Simulation summary

HSE06 on r2SCAN+rVV10 geometries gives 2H-WS2 (P63/mmc) with Nb on 4.17% of the W sites (7.7×10²⁰ cm⁻³) (bulk layered crystal, periodic array of neutral dopants, at the undoped r2SCAN+rVV10 lattice, no spin-orbit coupling) (remark: this method missed its lab check) an optical hole mass with E_F shifted rigidly in the undoped host bands to give the same hole count of 0.740 mₑ and an unscreened plasma energy E_p for an equal density of holes in the frozen band structure of the undoped crystal of 1.19 eV. PBEsol on r2SCAN geometries gives interstitial W in amorphous Ti42C17N41 (largest-void insertion with ionic relaxation, mean of the per-site values) (remark: not checked against measurements; a learned potential made the glass; the glass settled further at some sites) an insertion energy relative to bulk W of 0.44 eV. RPBE predicts that Hg substituting for Al at the Σ5 (210)[001] symmetric tilt grain boundary in fcc Al (one Hg atom per 0.18 nm² of boundary, pulled along its normal at 0 K with the lateral lattice held, 32-site bicrystal 4.0 Å across at its narrowest with boundaries 15 Å apart) (remark: not checked against measurements; usually a few % past an instability) has a theoretical tensile strength from the maximum of the normal stress–strain curve of 5.2 GPa. PBEsol on rescaled r2SCAN geometries predicts that the bound vacancy–argon pair in rhodium metal (Fm-3m, no. 225) (nearest neighbors of Ar: 12 Rh) (remark: not checked against measurements; the small cell strains the interstitial, raising its energy) has a binding energy E_b between the vacancy and the Ar interstitial (zero-point vibrations omitted, positive if binding is favourable) of 7.38 eV and a vacancy trap binding energy for the argon interstitial (attraction positive, r2SCAN ZPVE included) of 7.42 eV. ωB97X-D3(BJ) predicts that gaseous C4F10⁺ (doublet, cation of: decafluorobutane) has a zero-point energy of 1.448 eV. rev-vdW-DF2//r2SCAN+rVV10 predicts that the etch step (*N)2SiF2 + H2O(g) → (*N)SiF2(OH) + *NH (H2O breaking the Si-N back bond; once the site has reacted with 1 HF; the site also has a dative bond to *NH) on amorphous Si3N4 with NH2 and NH surface densities of 4.3 and 4.3 nm⁻² (at the Si that starts bonded to F at 1.64, F at 1.68, N at 1.86, N at 1.96 and N at 1.97 Å, whose 1.96 Å bond breaks, 1.16 nm² cell) (remark: r2SCAN+rVV10 missed its lab check on barriers; a barrierless path may exist; a higher saddle may lie on the way; its edge-sharing tetrahedra may be unusually reactive; one patch of a glass that a learned potential made; one site of one small amorphous model; other bonds change too; the saddle covers only a later part of the step; the saddle covers only part of the step; the surface is metastable, as it has a lower form) has a backward activation energy E_a,b of 1.62 eV. r²SCAN predicts that Nb4KO5F (P4/mmm, no. 123) (r2SCAN-relaxed structure) has a G/A (ballistic) across (001) of 0.0746 ×10¹⁵ S/m², a G/A (ballistic) across (100) of 0.280 ×10¹⁵ S/m², a G/A (ballistic) across (110) of 0.250 ×10¹⁵ S/m², a G/A (ballistic) across (101) of 0.252 ×10¹⁵ S/m² and a G/A (ballistic) across (111) of 0.239 ×10¹⁵ S/m². RPBE predicts that B diffusing interstitially in hexagonal close-packed ruthenium (path: the lowest for long-range travel along one line) (remark: the same calculation in PBEsol missed its lab check) has a lowest principal value of the migration dipole tensor, P_saddle − ⟨P_ground⟩ with the ground state averaged over its orientations (positive when it dilates the lattice) of -12.2 eV, a ΔP_2 (ΔP_1 ≤ ΔP_2 ≤ ΔP_3), principal values of the saddle-point elastic dipole minus the orientation-averaged ground-state dipole, positive = expansive of 11.0 eV and a largest principal value of the saddle-point elastic dipole tensor relative to the orientationally averaged ground-state dipole tensor (positive for lattice expansion) of 11.0 eV.